DFT results

r2SCAN+rVV10 predicts that an isolated slab with 7 metal-atom layers built from bulk P21/c HfO2 in the (011) orientation (bare surfaces) (remark: not checked against measurements) has a mean Bader charge of the cations in cation layer 1 from the higher-vacuum-level face of 2.57 e, a mean Bader charge of the cations in cation layer 2 from the higher-vacuum-level face of 2.64 e, a mean Bader charge of the cations in cation layer 3 from the higher-vacuum-level face of 2.66 e, a mean Bader charge of the cations in cation layer 4 from the higher-vacuum-level face of 2.65 e, a mean Bader charge of the cations in cation layer 5 from the higher-vacuum-level face of 2.65 e and a mean Bader charge of the cations in cation layer 6 from the higher-vacuum-level face of 2.64 e.
r2SCAN ΔSCF on r2SCAN+rVV10 geometries predicts that an F atom (bonded to 3 Mo of the surface) of reacted SF6 (split into F3S (on O) and 3 × F (on Mo)) on O-covered Mo(110) (0.50 ML, threefold sites, 2×1) (adsorption density 0.89 nm⁻²) (remark: its lab check passed, but had no case like this; other products may be lower) has a F 1s core-level binding energy relative to EF (calibrated against one experimental peak) of 684.52 eV.
RPBE on rescaled rev-vdW-DF2 geometries predicts that atomic O on the Cu(110) surface (1.8 O atoms/nm², most stable site) (remark: the same calculation in rev-vdW-DF2 missed its lab check on pure metals) has a binding energy of O on the surface with respect to gaseous H2O − H2 (negative when exothermic) of 1.00 eV.
r2SCAN gives an In atom (bonded to 5 O at 2.07 to 2.22 Å) (the higher in coupling of 2 such) in amorphous 3:1:1 indium-gallium-zinc oxide (quenched sample no. 2, free of defects) (remark: such values missed their lab check, which had only other elements; a learned potential made the glass) a C_Q(¹¹⁵In) of 199 MHz and an asymmetry ηQ of the quadrupole coupling tensor of 0.59.
r2SCAN+rVV10 predicts that the etch step (*O)SiF3 + H2O(g) → *OH + SiF3(OH)(g) (H2O breaking the last Si-O back bond) on α-cristobalite SiO2(101) with 4.9 single silanols per nm² (1.63 nm² cell) has a Si-O distance at the transition state (a bond that the reaction forms) of 1.73 Å, a O-H distance at the transition state (a bond that the reaction forms) of 1.18 Å, a scissile O–H bond length in the transition structure of 1.25 Å, a scissile Si–O bond length in the transition structure of 1.91 Å and a lower limit for the imaginary reaction-coordinate frequency of the activated complex of 892 cm^-1.
harmonic transition-state theory on r2SCAN+rVV10//rev-vdW-DF2 predicts that the elementary step CHCHCHCH* + O* → CHCHCHC* + OH* on Ru(0001) (remark: the same calculation in rev-vdW-DF2 missed its lab check on barriers) has a base-10 logarithm of the per-site forward rate constant in s⁻¹ at 200 °C and unit coverages of -2.6, a base-10 logarithm of the per-site forward rate constant in s⁻¹ at 300 °C and unit coverages of 0.2, a base-10 logarithm of the per-site forward rate constant in s⁻¹ at 400 °C and unit coverages of 2.2 and a log10 of the backward rate constant in site⁻¹ s⁻¹ at 300 °C and unit coverages of 3.3.
r2SCAN with semicore states gives an O atom (bonded to 1 In, 1 Ga and 1 Zn at 1.82 to 2.07 Å) (the lower in coupling of 2 such) in low-density a-InGaZnO4 model with ρ = 4.75 g·cm⁻³ (quenched sample no. 6, free of defects) (remark: such values missed their lab check; a learned potential made the glass) a NQCC C_Q for ¹⁷O of 4.62 MHz.
PBEsol gives 4-atom Al nucleus on Al(111) (homoepitaxy) (before reaction with the surface) (remark: the same calculation in r2SCAN+rVV10 missed its lab check) an energy of the heaped or upright form less the flat-lying form of 0.54 eV.
r2SCAN + a Boltzmann-Landauer line model predicts that a polycrystalline CsCl-type NiAl interconnect line with a 1 nm nonconducting liner (trench twice as deep as wide, 295 K, diffuse walls, grain length three times the conductor's width) (remark: not checked against measurements; some of the line model's inputs missed their lab checks; the grain boundaries' resistance may not be converged; the grain boundaries' resistance may depend on the cell) has a linear resistance (R per unit length) of the line in a 12 nm wide trench of 594 Ω/μm.
PBEsol predicts that ScPtP (space group Pnma, #62) (r2SCAN-optimized geometry with lattice parameters b < a < c) has a (ρ₀λ)_a, constant mean free path of 173 ×10⁻¹⁶ Ω m², a ρ₀λ product along b (constant mean free path approximation) of 123 ×10⁻¹⁶ Ω m², a resistivity–mean free path product for transport along c, constant-λ approximation of 156 ×10⁻¹⁶ Ω m² and a resistivity × mean free path (constant MFP, based on direction-averaged conductivity) of 148 ×10⁻¹⁶ Ω m².
PBE0-D3(BJ) gives gaseous Mo(NtBu)2Me2 a dipole moment μ of 1.24 D, a HOMO energy level of -6.62 eV, a theoretical HOMO-LUMO separation of 5.22 eV, a zero point energy of 850.1 kJ mol⁻¹, a standard molar entropy S°_m(298 K) of 583 J/(mol K) and a harmonic wavenumber of the most intense infrared absorption of 1277 cm^-1.
ωB97X-D3(BJ) gives gaseous Si(CH2Ph)F3 (name: (benzyl)trifluorosilane) a net Hirshfeld charge on the Si atom of 0.58 e, a Hirshfeld charge on the benzyl ligand of -0.01 e and a net charge on each F atom from Hirshfeld population analysis of -0.19 e.
PBE0-D3(BJ)/SMD//B3LYP-D4 predicts that the aqueous-phase reaction Si(SiH3)(SnH3)(OH)-SiH3 + H2O (Si–Si cleavage, SiGeSn cluster model) (neat H₂O, direct path not via an adduct, 3 added explicit H₂O) (remark: this method missed its lab check; the change with temperature is unreliable) has a log10(k_Eyring/s⁻¹) per bond at 80 °C in pure water of -5.7 and a log10(k_Eyring/s⁻¹) per bond at 160 °C in pure water of -3.9.
ωB97M-V//ωB97X-D3(BJ) predicts that gaseous AsO(OH)2 (name: dihydroxooxoarsenic) (remark: not checked against measurements; spin-contaminated) has an IP_vert of 10.40 eV.
ωB97M-V//ωB97X-D3(BJ) gives the gas-phase dissociation TaCl3(NEtMe)⁺ → TaCl2(NEtMe) + Cl⁺ (remark: not checked against measurements; a ground state's spin is unsure; spin-contaminated) a fragmentation energy at 0 K of 11.15 eV.
rev-vdW-DF2 on r2SCAN+rVV10 geometries gives single W atom on freestanding pristine monolayer 1T-HfSe2 (remark: the same calculation in r2SCAN+rVV10 missed its lab check; may not be converged) a binding energy at the most stable site, relative to the free atom (positive = bound) of 4.92 eV and a penetration transition-state energy vs. free atom of -3.56 eV.
transition-state theory on r2SCAN+rVV10 gives the reaction MoO2Cl2 → MoO2Cl* + Cl* at a full inhibitor layer of diethyl sulfide (bound by Et2S → C2H5S* + C2H5*; 2.2 per nm²), less one molecule per cell, on clean TiN (100) facet (at a gas pressure of 10 Pa, in a 1.78 nm² simulation cell) (remark: not checked against measurements; from a constrained structure, not a true saddle; the product can fall back, so it assumes a further step that takes 1 s; with estimated vibrations) a lg(r_net / s⁻¹) per site, competing pathways excluded, T = 250 °C of -5.4, a lg(r_net / s⁻¹) per site, competing pathways excluded, T = 400 °C of -4.0 and a lg(r_net / s⁻¹) per site, competing pathways excluded, T = 550 °C of -3.0.
HSE06 gives an O vacancy near the interface of Hf0.5Zr0.5O2/SiO2 on Si(001) (3.7 Å into the amorphous Hf0.5Zr0.5O2 from interface 3, the second interface of SiO2 with Hf0.5Zr0.5O2, at a site bonded to 2 Hf + 1 Zr) (remark: one site in one model) a net spin polarization N↑ − N↓ in charge state +1 of 1 Bohr magnetons, a smallest Hf-Hf interatomic distance across the vacant site (charge state +1) of 3.24 Å and a maximum on-site spin moment from Hirshfeld partitioning, on Hf, charge state +1 of 0.42 Bohr magnetons.
ωB97M-V/SMD//B3LYP-D4 predicts that the aqueous oxidation of the Ge-H bond of GeH(GeH3)2-H (a cluster model of germanium) by H2O2 with H3O⁺ (one-step oxidation by 1 molar preassociated etchant with 3 added explicit waters) (remark: this method missed its lab check; ωB97M-V's barriers for Ge and SiGe are far above those from measured etch rates) has an effective activation Gibbs energy at 25 °C (maximum rise above the lowest preceding minimum, reactants included) of 123.7 kJ mol⁻¹ and a common logarithm of the transition-state theory (TST) rate per bond per second with 1 molar pre-associated etchant at 25 °C of -8.9.
PBEsol predicts that a fluorine interstitial (F(i)) in BN (boron nitride) (space group F-43m, #216) (at the energy minimum of the migration path) (remark: depends on the cell's size; not checked against measurements) has a V_rel (q = +1, EF = VBM) of 10.4 Å³ and a relaxation volume for q = +1, EF at the CBM of 10.9 Å³.
r2SCAN+rVV10 gives wurtzite GaN doped with Mg on 6.25% of cation sites and charge-compensated by vacancies on 2.08% of the N sites (cell and ions relaxed to zero stress, one Ga45Mg3N47 SQS cell, single ferroelectric domain) (remark: not checked against measurements) a piezoelectric coefficient e33 of 0.86 C m⁻², a piezoelectric coefficient e31 of -0.48 C m⁻², a piezoelectric coefficient e15 of -0.32 C m⁻² and an e31,eff of a substrate-clamped thin film of -0.71 C m⁻².
LDA gives polar orthorhombic (Pca21) HfO2 with Ca on 6.25% of the cation sites and compensating vacancies on 3.12% of the O sites (stress-free, one quasi-random Hf30Ca2O62 cell, uniform polarization reversal with the polar and spacer layers swapping roles) (remark: not checked against measurements; the band's highest image may be no saddle) a polarisation switching barrier of 63.5 meV per formula unit.
HISS predicts that a Si dangling bond bonded to two C atoms and one N atom near the interface between nitrided SiO2 and 4H-SiC(11-20) (0.6 Å into the 4H-SiC from interface 1, total charge 0, reaction: Si-H + H2O → Si-OH + H2) (remark: one path at one site in one model; not checked against measurements) has an activation energy of the forward reaction of 1.28 eV, an activation energy of the reverse reaction of 1.63 eV and a reaction energy ΔEr (EFS − EIS) of -0.35 eV.
PBE0-D3(BJ)//ωB97X-D3(BJ) gives the gas-phase ion-pair formation e⁻ + GeH3(iPr) → GeH2(iPr)⁺ + H⁻ + e⁻ (remark: not checked against measurements) a thermochemical threshold at 0 K of 9.92 eV.